PoTe2O6 (space group P2_1/c, no. 14); r2SCAN+D4; magnetic moment 0.00 μB/atom
Hg3GeF6 (space group Cmmm, no. 65); rev-vdW-DF2; magnetic moment 0.00 μB/atom
Ba2SbF2 (space group I4/mmm, no. 139); r2SCAN+rVV10; magnetic moment 0.00 μB/atom
Ni3FeO4 (space group C2/m, no. 12); r2SCAN+U; magnetic moment 0.25 μB/atom
RbTl3(TeO3)2 (space group P6_3/m, no. 176); r2SCAN+rVV10; magnetic moment 0.00 μB/atom
Mo3Se2S4 (space group C2/c, no. 15); r2SCAN meta-GGA; magnetic moment 0.00 μB/atom
Sr2ThMn2As4 (space group C2/m, no. 12); r2SCAN meta-GGA; magnetic moment 0.00 μB/atom
AgGa (space group Pmma, no. 51); r2SCAN meta-GGA; magnetic moment 0.00 μB/atom
BaAg (space group Cmcm, no. 63); GGA-PBE; magnetic moment 0.00 μB/atom
TlPbTe2Cl2 (space group P2_1/m, no. 11); r2SCAN+rVV10; magnetic moment 0.00 μB/atom
Ba2SmTaO6 (space group R-3, no. 148); r2SCAN meta-GGA (remark: 4f moments left out); magnetic moment 0.00 μB/atom
Rb3AuPb4H2 (space group P-4m2); r2SCAN+rVV10; magnetic moment 0.00 μB/atom
BaNb2O6 (space group C2/m, no. 12); r2SCAN+rVV10; magnetic moment 0.00 μB/atom
TlLaSe2 (space group R-3m); r2SCAN+rVV10; magnetic moment 0.00 μB/atom
Mg2Ir3Ge (space group P4/mmm); r2SCAN meta-GGA; magnetic moment 0.00 μB/atom
BaCd2Pb2 (space group I4/mmm); r2SCAN meta-GGA; magnetic moment 0.00 μB/atom
MgTiCl6 (space group R-3); r2SCAN+rVV10; magnetic moment 0.00 μB/atom
MgHf2N3 (space group R3m, no. 160); GGA-PBEsol; magnetic moment 0.00 μB/atom
Sc2Te3 (space group Fddd, no. 70); HSE06 hybrid DFT; magnetic moment 0.00 μB/atom
Na2PbCl6 (space group P312); r2SCAN meta-GGA; magnetic moment 0.00 μB/atom
K2TlPO4 (space group Imm2, no. 44); HSE06 hybrid DFT; magnetic moment 0.00 μB/atom
LaLuHg2 (space group Fm-3m); GGA-PBE; magnetic moment 0.00 μB/atom
LiNiB (space group Cmcm); r2SCAN meta-GGA; magnetic moment 0.00 μB/atom
KBiS2 (space group C2/c, no. 15); r2SCAN+rVV10; magnetic moment 0.00 μB/atom